Calculated properties

compound  symmetry  theory  result
rhombohedral Hf₂Ta₃Pt  R3̄m, rhombohedral  PET-OMAD-S (machine-learned potential)  formation energy -0.34 eV/atom
BaLaCu2Bi2  P-3m1  DFT-PBEsol  V/N 27.4 Å^3/atom